DFT results

compound & symmetry & case & functional & remark & result \\
\hline
monoclinic ZrO2 & P21/c & Hg on Zr's site, charge -1, spin 1/2, about C1 symmetry, nucleus: Zr with 7 O at 2.01 to 2.33 Å, 4.67 Å from the atom with the most spin & HSE06 & this charge is never the stable one & e²qQ/h (⁹¹Zr) 20.9 MHz; asymmetry parameter η 0.86; Voronoi spin population of the atom 0.004 electrons; local s-channel spin population (PAW-sphere projection) 0.002 electrons; integrated p spin density inside the atomic PAW sphere 0.001 electrons; d-orbital spin population in the atom's PAW sphere 0.002 electrons \\
ordered Hf$_{0.5}$Zr$_{0.5}$O$_2$ & Pc & complex formed by a La-on-Hf substitution and a W-on-Hf substitution, polar orthorhombic phase, Hf and Zr in alternate (001) planes, charge -1, spin 1, about C1 symmetry, nucleus: Zr with 7 O at 2.03 to 2.26 Å, 3.45 Å from the atom with the most spin & r2SCAN on HSE06 geometries & not checked against measurements & e²qQ/h (⁹¹Zr) 20.9 MHz \\
tetragonal zirconium silicate & I4$_1$/amd & complex formed by a N-on-O substitution and a P-on-Si substitution, charge +1, spin 1/2, about Cs symmetry, nucleus: Zr with 7 O at 2.09 to 2.30 Å and 1 N at 2.26 Å, 2.26 Å from the atom with the most spin & PBEsol on HSE06 geometries & - & e²qQ/h (⁹¹Zr) -19.7 MHz; Voronoi spin population of the atom -0.006 electrons \\
wurtzite AlN & P63mc & Ca on Al's site next to Zr on Al's site, charge -1, spin 1/2, about Cs symmetry, nucleus: Zr with 5 N at 2.07 to 2.73 Å, part of the defect and with the most spin & r2SCAN on HSE06 geometries & not checked against measurements & e²qQ/h (⁹¹Zr) -12.5 MHz \\
bixbyite yttrium oxide & - & complex formed by a F-on-O substitution and a Zr-on-Y substitution, charge -1, spin 1/2, on the Y site with 6 O at a mean 2.28 Å, about C1 symmetry, nucleus: Zr with 5 O at 2.07 to 2.44 Å, part of the defect, 3.94 Å from the atom with the most spin & r2SCAN on HSE06 geometries & not checked against measurements & e²qQ/h (⁹¹Zr) -76.6 MHz \\
low quartz (silica) & - & complex formed by a Zr-on-Si substitution and the Cu interstitial, charge 0, spin 1/2, about C1 symmetry, nucleus: Zr with 4 O at 1.93 to 2.00 Å and 1 Cu at 2.61 Å, part of the defect, 2.61 Å from the atom with the most spin & PBEsol on HSE06 geometries & not checked against measurements; this charge is never the stable one & e²qQ/h (⁹¹Zr) 29.1 MHz \\